Simulation summary

r2SCAN run on Zn (P63/mmc), (11-20) surface, 15.7 Å slab, relaxed in the 1×1 cell, cut between atomic planes 1.30 Å apart, on one of the slab's two faces, for the Zn atom 0.86 Å below the outermost atom (remark: may depend on the slab's thickness) finished: z − z_bulk (z along the outward surface normal) = 0.20 Å, magnitude of the lateral shift from the unrelaxed bulk position = 0.53 Å, net Bader charge = 0.00 e, nearest-neighbour Zn-Zn distance = 2.459 Å
r2SCAN run on amorphous Ga-Zn oxide (Ga:Zn = 1:5), Zn atom (bonded to 4 O; 3.69 Å from the defect) at an O vacancy holding two H (charge 0; as two H on metals; the missing O was bonded to 2 Ga and 1 Zn; nearest metals Ga at 1.8 Å, Zn at 2.0 Å, Ga at 2.8 Å, Zn at 3.2 Å and Zn at 3.3 Å) (remark: not checked against measurements; a learned potential made the glass; includes a lasting rearrangement of the glass; with the core hole its sign may differ) finished: initial-state ΔBE(Zn 1s) vs. the Zn mean in the defect-free film = -0.59 eV, ΔEB(Zn 1s, initial state) with respect to the same site in the defect-free cell = -0.14 eV
LAK on r2SCAN geometries run on amorphous indium gallium zinc oxide with an atomic ratio of In:Ga:Zn = 1:4:1, O atom (bonded to 3 Ga at 1.87 to 2.03 Å), defect-free, quenched sample 8 (remark: such values missed their lab check; a learned potential made the glass) finished: electric quadrupole coupling constant C_Q of the O-17 nucleus = 5.54 MHz
harmonic transition-state theory on RPBE//rev-vdW-DF2 run on the reaction Ir(MeCp)(chd)* + O* → Ir(cyclo[CH2CHCHCHCHCH])(MeCp)* + OH* on Ir(111), chd: 1,3-cyclohexadiene (remark: an adsorbate's ring lies on the surface, and has nearly left its metal) finished: lg(k_rev/s⁻¹) at 300 °C, site-normalised, unit coverages = 0.0
HISS run on tantalum substituting for aluminum near the interface of amorphous Al2O3 on amorphous InGa3Zn2O8, 0.1 Å into the amorphous InGa3Zn2O8 from interface 1, at a site bonded to 5 O (remark: one site in one model; shallow levels aren't counted) finished: most stable charge state over the full EF range of the a-InGa3Zn2O8 bandgap = 2 e
r2SCAN with semicore states run on amorphous indium gallium zinc oxide with an atomic ratio of In:Ga:Zn = 3:2:1, Ga atom (bonded to 5 O at 1.88 to 2.32 Å), defect-free, quenched sample 5 (remark: such values missed their lab check; a learned potential made the glass) finished: C_Q(⁷¹Ga) = -18.7 MHz
HSE06 band edges on the r2SCAN+rVV10 line-up run on polar orthorhombic Hf0.5Zr0.5O2(111) thin film (space group Pca2_1) with iridium (111) top and bottom electrodes shorted together, 6 cation planes thick, ordered alloy, fcc Ir strained to fit the film, abrupt single-domain model, polarization counted from cubic fluorite, with 1/2 O removed and 1/2 N added for each outermost cation at its top interface, polarized toward the top interface (remark: this method missed its lab check) finished: electron injection barrier at the electrode from which the polarization points away = 2.52 eV, conduction-band offset from the electrode Fermi level (P toward the interface) = 2.16 eV, φBp at the interface where P points from the electrode into the film = 3.22 eV, Φp (P pointing toward the interface) = 3.58 eV
PBEsol on HSE06 geometries run on Si, gold–gallium defect pair (Au_Si–Ga_Si), charge -1, spin 1/2, about Cs symmetry, nucleus: Si with 4 Si at 2.36 Å, 3.83 Å from the atom with the most spin, mean of 2 alike (remark: the isotropic part lacks core polarization) finished: Si-29 contact hyperfine constant = -26.8 MHz, anisotropic HF interaction constant b for ²⁹Si (defined by A∥ = a + 2b) = -3.85 MHz
PBEsol on r2SCAN geometries run on Ti2CN (No. 141), interstitial indium (In_i) diffusion, an ordered alloy (remark: not checked against measurements) finished: activation energy for migration in the [100] direction = 2.28 eV, migration energy in the (001) plane = 2.47 eV, migration barrier in all three dimensions = 2.70 eV, formation energy of the highest transition state for In migration, referenced to bulk In = 14.56 eV, energy of the true interstitial relative to the lowest-energy configuration, in which it occupies a host site = 1.69 eV, direct interstitial hopping barrier (no intermediate substitutional configuration) = 0.59 eV
ωB97X-D3(BJ) run on gaseous NbH4Cl finished: dipole moment = 0.90 D
DLPNO-CCSD(T)/CBS//B3LYP-D4 plus ωB97M-V/SMD solvation with no outer waters run on binding of C2H2O4 to aqueous [As(C2O4)(OH)4]⁻, giving [As(C2O4)2(OH)2]⁻ with release of 2 H2O, ligand, in any protonation state: oxalate (remark: not checked against measurements, and ωB97M-V/SMD's mean absolute error on binding constants is 9.3 log units) finished: decimal logarithm of the equilibrium constant K at 25 °C = 5.1
r2SCAN+rVV10//rev-vdW-DF2 run on the reaction MoO2Br2* → MoO2Br* + Br* on Si-terminated tetragonal MoSi2(112) precovered with 5.6 I per nm², 1.24 nm² cell (remark: the same calculation in rev-vdW-DF2 missed its lab check on clean surfaces' barriers; the surface itself rearranges; the layer rearranges into a higher form than its reference, and a lower one may exist; the search may have missed a lower arrangement of the layer) finished: energy barrier for the surface reaction from the adsorbed initial state = 1.20 eV, ETS relative to the gas-phase reactant = -1.50 eV, ΔEa,app (covered − clean), with gas-phase reference states = 1.92 eV
r2SCAN on HSE06 geometries run on 4H-SiC (No. 186), titanium–oxygen defect pair (Ti_Si–O_i), 4H polytype, charge +1, spin 1/2, on the quasi-cubic site of Si, about Cs symmetry, nucleus: Si with 4 C at 1.84 to 1.88 Å, 1.84 Å from the atom with the most spin, mean of 2 alike finished: ∫(ρ↑ − ρ↓) dV over the atom's Voronoi cell = 0.000 electrons
LC-ωPBE-D3(BJ)/SMD//B3LYP-D4 run on the aqueous cleavage of the Si-O bond of Si-OH at a corner of the cube Si8O12, whose other corners bear H (a cluster model of SiO2) by H3PO4, 3 further explicit waters, etchant at 1 mol/L, associative path (remark: this method missed its lab check; a structure keeps a stray imaginary mode; the vibrations don't confirm a saddle) finished: largest free energy barrier at 25 °C measured from the reactants or any preceding minimum = 72.6 kJ/mol, log10 of the pseudo-first-order Eyring rate constant per bond in s⁻¹ at 25 °C and 1 mol/L etchant = 0.1
r2SCAN run on amorphous ternary oxide containing indium and gallium in a mole ratio of 1 to 5, In atom (bonded to 6 O; 3.73 Å from the defect) at an O vacancy (charge 0; the missing O was bonded to 3 Ga; nearest metals Ga at 1.4 Å, Ga at 1.7 Å, Ga at 2.8 Å, Ga at 3.1 Å and Ga at 3.3 Å) (remark: not checked against measurements; a learned potential made the glass; includes a lasting rearrangement of the glass; with the core hole its sign may differ) finished: initial-state ΔBE(In 1s) vs. the In mean in the defect-free film = 0.08 eV, ΔEB(In 1s, initial state) with respect to the same site in the defect-free cell = 0.09 eV
RPBE on rescaled r2SCAN geometries run on Sc (No. 194), brittle cleavage parallel to the (0001) crystallographic plane, cut between atomic planes 2.59 Å apart (remark: not checked against measurements) finished: ideal work of separation to form two surfaces relaxed with (1×1) periodicity = 2.35 J m⁻², rigid decohesion energy (sum over both surfaces, no relaxation) = 2.37 J m⁻², rigid-block cohesive strength estimated at the separation of maximum traction in r2SCAN = 9.59 GPa